Calculations on La incorporated on the Hf sublattice neighboring a vacancy on the O sublattice in m-hafnium dioxide (3-fold Hf-coordinated O site, mean distance 2.08 Å, total magnetic moment 0 μB for q = -1 and 1 μB for q = -2) with DFT (r2SCAN) (remark: one charge would lose its carrier to a band) yield a mass-weighted displacement ΔQ between the charge states (-1/-2) of 2.01 amu^½ Å and a largest displacement of an atom between the charge states (-1/-2) of 0.10 Å.